According to r2SCAN+rVV10, CuAu-ordered In0.5Al0.5As has a shear modulus of elasticity of 35 GPa and an elastic modulus (E) of 91 GPa.

At the r²SCAN level, Nb2Ga3 in Fdd2 shows a shear modulus of elasticity of 80 GPa and an elastic modulus (E) of 205 GPa.

According to r²SCAN, ScTi2O5 in C2/c has a shear modulus of elasticity of 88 GPa and an elastic modulus (E) of 229 GPa.

According to r²SCAN, HgP in R-3m has a shear modulus of elasticity of 14 GPa and an elastic modulus (E) of 36 GPa.

At the r²SCAN level, Th2C2Te in C2/c shows a shear modulus of elasticity of 49 GPa and an elastic modulus (E) of 125 GPa.

According to r²SCAN, MgIr3 in Imm2 has a shear modulus of elasticity of 137 GPa and an elastic modulus (E) of 351 GPa.

According to GGA-PBEsol, NiPd2Te2 in Ibam has a shear modulus of elasticity of 32 GPa and an elastic modulus (E) of 87 GPa.

At the r²SCAN level, NdGaSb2 in I-42d shows a shear modulus of elasticity of 37 GPa and an elastic modulus (E) of 92 GPa.